| formula | symmetry | functional | isotropic aggregate VS [km s⁻¹] | elastic-constant Debye temperature TD [K] |
|---|---|---|---|---|
| SrCaMgPBi | Cmc2_1 | GGA-PBEsol | 2.287 | 247.4 |
| ordered AlP0.25As0.25Sb0.5 | Amm2 | SevenNet-0 (machine-learned potential) | 2.469 | 279.8 |
| In2AlGaB2N6 | P1 | GGA-PBEsol | 3.773 | 562.3 |
| Ti4B3C | Cm | GGA-PBEsol | 6.528 | 991.6 |